Simulation summary

PuNCl in No. 166 by r2SCAN+rVV10 → principal EFG component V<sub>zz</sub> at the N site -0.75 ×10²¹ V/m², nitrogen electric field gradient (EFG) asymmetry parameter 0.28, magnitude of e²qQ/h at the N site 0.371 MHz, highest nuclear quadrupole resonance frequency of nitrogen 0.304 MHz, principal EFG component V<sub>zz</sub> at the Cl site 2.51 ×10²¹ V/m², chlorine electric field gradient (EFG) asymmetry parameter 0.24
Ag<sub>4</sub>Au<sub>2</sub>Ga in No. 65 by r2SCAN meta-GGA → principal EFG component V<sub>zz</sub> at the Au site -3.66 ×10²¹ V/m², gold electric field gradient (EFG) asymmetry parameter 0.34, magnitude of e²qQ/h at the Au site 48.4 MHz, highest nuclear quadrupole resonance frequency of gold 24.7 MHz
Ag2HgGeTe3S in Cm by r2SCAN+rVV10 → principal EFG component V<sub>zz</sub> at the Hg site 37.7 ×10²¹ V/m², mercury electric field gradient (EFG) asymmetry parameter 0.01, magnitude of e²qQ/h at the Hg site 353 MHz, highest nuclear quadrupole resonance frequency of mercury 176 MHz
RhPd<sub>2</sub>Pt<sub>6</sub> in No. 12 by r2SCAN meta-GGA → principal EFG component V<sub>zz</sub> at the Pd site -0.55 ×10²¹ V/m², palladium electric field gradient (EFG) asymmetry parameter 0.45, magnitude of e²qQ/h at the Pd site 8.81 MHz, highest nuclear quadrupole resonance frequency of palladium 2.55 MHz
Sc<sub>3</sub>AuGa<sub>5</sub> in No. 189 by r2SCAN meta-GGA → principal EFG component V<sub>zz</sub> at the Au site -0.89 ×10²¹ V/m², gold electric field gradient (EFG) asymmetry parameter 0.00
Sr2PtAg in Amm2 by r2SCAN meta-GGA → principal EFG component V<sub>zz</sub> at the Pt site 11.3 ×10²¹ V/m², platinum electric field gradient (EFG) asymmetry parameter 0.59
La<sub>10</sub>ZnSi<sub>5</sub> in No. 42 by r2SCAN meta-GGA → principal EFG component V<sub>zz</sub> at the Zn site 1.81 ×10²¹ V/m², zinc electric field gradient (EFG) asymmetry parameter 0.84, magnitude of e²qQ/h at the Zn site 5.34 MHz, highest nuclear quadrupole resonance frequency of zinc 1.45 MHz
Mg<sub>3</sub>PtGa<sub>3</sub> in No. 12 by r2SCAN meta-GGA → principal EFG component V<sub>zz</sub> at the Pt site 19.8 ×10²¹ V/m², platinum electric field gradient (EFG) asymmetry parameter 0.90
Hg3MnBr8 in R-3m by r2SCAN+U+rVV10 → principal EFG component V<sub>zz</sub> at the Hg site 2.89 ×10²¹ V/m², mercury electric field gradient (EFG) asymmetry parameter 0.13, magnitude of e²qQ/h at the Hg site 27.1 MHz, highest nuclear quadrupole resonance frequency of mercury 13.6 MHz
CoOs(NH3)6(SCN)6 in P-1 by r2SCAN+rVV10 → principal EFG component V<sub>zz</sub> at the Os site -21.1 ×10²¹ V/m², osmium electric field gradient (EFG) asymmetry parameter 0.64
CsCeHg<sub>2</sub>Br<sub>8</sub> in No. 2 by r2SCAN+rVV10 → principal EFG component V<sub>zz</sub> at the Hg site -34.3 ×10²¹ V/m², mercury electric field gradient (EFG) asymmetry parameter 0.34
HgGeF<sub>6</sub> in No. 148 by r2SCAN meta-GGA → principal EFG component V<sub>zz</sub> at the Hg site -1.28 ×10²¹ V/m², mercury electric field gradient (EFG) asymmetry parameter 0.00, magnitude of e²qQ/h at the Hg site 12.0 MHz, highest nuclear quadrupole resonance frequency of mercury 6.01 MHz
AuI<sub>5</sub> in No. 15 by r2SCAN+rVV10 → principal EFG component V<sub>zz</sub> at the Au site -9.80 ×10²¹ V/m², gold electric field gradient (EFG) asymmetry parameter 0.99, magnitude of e²qQ/h at the Au site 130 MHz, highest nuclear quadrupole resonance frequency of gold 74.6 MHz
NiPd<sub>2</sub>Pt in No. 123 by r2SCAN meta-GGA → principal EFG component V<sub>zz</sub> at the Pt site -2.07 ×10²¹ V/m², platinum electric field gradient (EFG) asymmetry parameter 0.00
Ca2NiIr2 in Immm by r2SCAN meta-GGA → principal EFG component V<sub>zz</sub> at the Ir site -12.9 ×10²¹ V/m², iridium electric field gradient (EFG) asymmetry parameter 0.15, magnitude of e²qQ/h at the Ir site 254 MHz, highest nuclear quadrupole resonance frequency of iridium 128 MHz
CsRbAuF<sub>6</sub> in No. 8 by r2SCAN meta-GGA → principal EFG component V<sub>zz</sub> at the Au site -26.0 ×10²¹ V/m², gold electric field gradient (EFG) asymmetry parameter 0.07, magnitude of e²qQ/h at the Au site 344 MHz, highest nuclear quadrupole resonance frequency of gold 172 MHz
Ca2Pt2Au in Immm by r2SCAN meta-GGA → principal EFG component V<sub>zz</sub> at the Au site 32.4 ×10²¹ V/m², gold electric field gradient (EFG) asymmetry parameter 0.62, magnitude of e²qQ/h at the Au site 428 MHz, highest nuclear quadrupole resonance frequency of gold 227 MHz
Mg<sub>2</sub>IrZn in No. 59 by r2SCAN meta-GGA → principal EFG component V<sub>zz</sub> at the Ir site 5.12 ×10²¹ V/m², iridium electric field gradient (EFG) asymmetry parameter 0.94
Sc2IrPt in P4/mmm by r2SCAN meta-GGA → principal EFG component V<sub>zz</sub> at the Ir site -10.2 ×10²¹ V/m², iridium electric field gradient (EFG) asymmetry parameter 0.00
Ba<sub>8</sub>Au<sub>3</sub>Zn in No. 166 by r2SCAN+rVV10 → principal EFG component V<sub>zz</sub> at the Au site -4.22 ×10²¹ V/m², gold electric field gradient (EFG) asymmetry parameter 0.39, magnitude of e²qQ/h at the Au site 55.8 MHz, highest nuclear quadrupole resonance frequency of gold 28.6 MHz, principal EFG component V<sub>zz</sub> at the Zn site 0.09 ×10²¹ V/m²
BaRuB in No. 129 by r2SCAN+rVV10 → principal EFG component V<sub>zz</sub> at the Ba site -14.3 ×10²¹ V/m², magnitude of e²qQ/h at the Ba site 81.7 MHz, highest nuclear quadrupole resonance frequency of barium 40.9 MHz, principal EFG component V<sub>zz</sub> at the Ru site 17.2 ×10²¹ V/m²
RbTlHgBr<sub>4</sub> in No. 11 by r2SCAN+rVV10 → principal EFG component V<sub>zz</sub> at the Hg site 9.96 ×10²¹ V/m², mercury electric field gradient (EFG) asymmetry parameter 0.73, magnitude of e²qQ/h at the Hg site 93.2 MHz, highest nuclear quadrupole resonance frequency of mercury 50.6 MHz
Ba<sub>2</sub>AuIn<sub>7</sub> in No. 99 by r2SCAN meta-GGA → principal EFG component V<sub>zz</sub> at the Au site -6.00 ×10²¹ V/m², gold electric field gradient (EFG) asymmetry parameter 0.00, magnitude of e²qQ/h at the Au site 79.4 MHz, highest nuclear quadrupole resonance frequency of gold 39.7 MHz
Cu5Au in P4/mmm by r2SCAN meta-GGA → principal EFG component V<sub>zz</sub> at the Au site 9.06 ×10²¹ V/m², gold electric field gradient (EFG) asymmetry parameter 0.00, magnitude of e²qQ/h at the Au site 120 MHz, highest nuclear quadrupole resonance frequency of gold 59.9 MHz
Pd<sub>3</sub>PtB<sub>2</sub> in No. 6 by r2SCAN meta-GGA → principal EFG component V<sub>zz</sub> at the Pt site 13.9 ×10²¹ V/m², platinum electric field gradient (EFG) asymmetry parameter 1
Na<sub>2</sub>IrTeO<sub>6</sub> in No. 146 by r2SCAN meta-GGA → principal EFG component V<sub>zz</sub> at the Ir site -30.7 ×10²¹ V/m², iridium electric field gradient (EFG) asymmetry parameter 0.50, magnitude of e²qQ/h at the Ir site 606 MHz, highest nuclear quadrupole resonance frequency of iridium 315 MHz
CsHgI in No. 164 by r2SCAN+rVV10 → principal EFG component V<sub>zz</sub> at the Hg site -2.02 ×10²¹ V/m², mercury electric field gradient (EFG) asymmetry parameter 0.00
YPt2Ga2 in I4/mmm by r2SCAN meta-GGA → principal EFG component V<sub>zz</sub> at the Pt site -18.1 ×10²¹ V/m², platinum electric field gradient (EFG) asymmetry parameter 0.00
FrHgPo in No. 71 by r2SCAN+rVV10 → principal EFG component V<sub>zz</sub> at the Hg site 53.7 ×10²¹ V/m², mercury electric field gradient (EFG) asymmetry parameter 0.22, magnitude of e²qQ/h at the Hg site 502 MHz, highest nuclear quadrupole resonance frequency of mercury 253 MHz
MgAu<sub>3</sub>Zn<sub>3</sub> in No. 148 by r2SCAN meta-GGA → principal EFG component V<sub>zz</sub> at the Au site 17.4 ×10²¹ V/m², gold electric field gradient (EFG) asymmetry parameter 0.38
Rh<sub>3</sub>Ir<sub>2</sub>Pt<sub>4</sub> in No. 12 by r2SCAN meta-GGA → principal EFG component V<sub>zz</sub> at the Ir site -0.44 ×10²¹ V/m², iridium electric field gradient (EFG) asymmetry parameter 0.34, magnitude of e²qQ/h at the Ir site 8.74 MHz, highest nuclear quadrupole resonance frequency of iridium 4.45 MHz
TaMoIrPt in No. 47 by r2SCAN meta-GGA → principal EFG component V<sub>zz</sub> at the Pt site -5.46 ×10²¹ V/m², platinum electric field gradient (EFG) asymmetry parameter 0.38